Simulation summary

crystal & case & theory & remark & ¹⁷O quadrupolar coupling constant C_Q [MHz] & asymmetry parameter η of the electric field gradient tensor \\
\hline
low-density amorphous InGaZnO$_{4}$ (5.53 g/cm³) & O atom (bonded to 2 In and 2 Ga; 3.02 Å from the defect) at an O vacancy (charge 0; the missing O was bonded to 1 In and 2 Ga; nearest metals Ga at 1.5 Å, In at 1.7 Å, Ga at 2.5 Å, Zn at 3.3 Å and In at 3.4 Å) & r²SCAN & such values missed their lab check; a learned potential made the glass & -1.49 & 0.80 \\